Compound	Case	Theory	Remark	Mean bond length ⟨r⟩ of the stretching bonds [Å]
hydroxylated monoclinic HfO2(-111) with terminal and bridging OH densities of 2.3 and 2.3 nm⁻² respectively	band of the Ta-Cl stretch of Cl bonded to Hf and Ta (mixed with the Ta-Cl stretch of Cl bonded to Ta; one mode per cell) at the reacting site after the step O-H* + TaCl5 → O-TaCl4* + HCl, 1.3 nm² cell	PBEsol	the product may have lower forms	2.429